Computed values

β-SiC, antisite Si on the C sublattice, 3C polytype, charge +1, spin 1/2, about Cs symmetry, nucleus: C with 4 Si at 1.88 to 1.89 Å, 3.12 Å from the atom with the most spin; HSE06; principal ¹³C hyperfine coupling constant of smallest magnitude 0.58 MHz; intermediate-magnitude principal value of the ¹³C hyperfine tensor 0.73 MHz; ¹³C hyperfine tensor eigenvalue with the largest absolute value 12.7 MHz; core spin-polarisation contribution to the ¹³C Fermi contact term -4.47 MHz